First-principles data

crystal; symmetry; system; theory; volume [Å³ per atom]
Ni4Ir; I4/m, tetragonal; -; DFT (PBEsol); 11.1
Zr2Hf2C2SeS; P-6m2, hexagonal; 3/3 SL; r2SCAN meta-GGA; 15.7